Calculated properties

HSE06 run on wurtzite AlN (space group P63mc), vacancy of Al next to a vacancy of N, charge +3, spin 3/2, about Cs symmetry, nucleus: Al with 4 N at 1.87 to 1.90 Å, 1.9 Å from the atom with the most spin, mean of 2 alike (remark: a state with opposed spins is lower; the ground state is unsure) finished: ²⁷Al CQ = 4.18 MHz, asymmetry parameter η = 0.29, Voronoi atomic spin population ρ = 0.003 electrons, s-orbital spin population in the atom's PAW sphere = -0.003 electrons, p-orbital spin population in the atom's PAW sphere = -0.004 electrons, Nd↑ − Nd↓ in the atom's PAW sphere = 0.004 electrons
HSE06 run on α-aluminum oxide (space group #167), fluorine-hydrogen pair (F(O)–H(i)), charge -1, spin 1/2, about C1 symmetry, nucleus: Al with 6 O at 1.79 to 2.00 Å, 3.22 Å from the atom with the most spin (remark: this charge is never the stable one) finished: ²⁷Al CQ = -6.50 MHz, asymmetry parameter η = 0.36, Voronoi atomic spin population ρ = 0.009 electrons, s-orbital spin population in the atom's PAW sphere = 0.005 electrons, p-orbital spin population in the atom's PAW sphere = 0.004 electrons, Nd↑ − Nd↓ in the atom's PAW sphere = 0.001 electrons